DFT results

## FeSi-type RuSi (P213), interstitial K
DD-RSH-CAM results
remark: the guest may have taken a host atom's site; this charge state isn't settled
distance from the K atom to its nearest neighbour, Ru (charge -1): 2.49 Å